Calculated properties

According to HSE06 (partly with r2SCAN force constants) + T-matrix and Boltzmann transport, a Zn substitutional on C in 3C-SiC in No. 216 (defect density 1e20 cm-3, +1 charge state, 3 unpaired spins, electron-phonon scattering not included) (remark: the same calculation in r2SCAN missed its lab check on dopants that give free carriers; the defect's scattering is probably a little low; leaves out scattering by the defect's spin or reorientation; may not be converged in the phonon mesh; from a small supercell, whose images affect the defect strongly) has a κ_lat(200 K) of 289 W/mK, a κ_lat(400 K) of 172 W/mK and a κ_lat(600 K) of 126 W/mK.
At the PBEsol (partly with r2SCAN force constants) + T-matrix and Boltzmann transport level, a Mg substitutional on Si in beta-Si3N4 (charge state -2, free-carrier scattering neglected, defect concentration 1 × 10²⁰ cm⁻³, directionally averaged) (remark: the same calculation in r2SCAN missed its lab check on dopants that give free carriers; the defect's scattering is probably a little low; this method makes the pure crystal's conductivity far too high) shows a κ_lat(200 K) of 124 W/mK, a κ_lat(400 K) of 66.3 W/mK and a κ_lat(600 K) of 46.2 W/mK.
At the HSE06 (partly with r2SCAN force constants) + T-matrix and Boltzmann transport level, Se on C's site in C in Fd-3m (neutral, 1e20 defects/cm³) (remark: the same calculation in r2SCAN missed its lab check; from a small supercell, whose images affect the defect strongly; rough, as an atom is too loosely held to be harmonic; rough, as it relaxed to another structure than r2SCAN's; that move may be an artifact of one k-point; rough, as its distortion may be an artifact of one k-point) shows a κ_lat(200 K) of 243 W/mK, a κ_lat(400 K) of 303 W/mK and a κ_lat(600 K) of 317 W/mK.
According to PBEsol (partly with r2SCAN force constants) + T-matrix and Boltzmann transport, an interstitial Cu atom in cubic BAs in No. 216 (defect charge +1, concentration 1e20 cm⁻³, carrier-phonon scattering not included) (remark: the same calculation in r2SCAN missed its lab check on dopants that give free carriers) has a κ_lat(200 K) of 203 W/mK, a κ_lat(400 K) of 126 W/mK and a κ_lat(600 K) of 99.1 W/mK.